- Sr2ZnAsBi in Cmc21: optB88-vdW (remark: doubtful: it includes the strain energy of another functional's geometry) E_f -0.9 eV per atom
- triclinic CsMgBeF5 in P1, No. 1: GGA-PBEsol B_0 13 GPa
- trigonal Cd6S5Se in P-3m1, No. 164: WC (remark: doubtful: it includes the strain energy of another functional's geometry) E_f -0.5 eV per atom
- hexagonal Pt2Ge in P6_3/mmc, No. 194, same cell size and shape as Ni2Ge: SevenNet-l3i5 (machine-learned potential) softest optical mode frequency at q = 0 (negative if unstable) 83.23 cm-1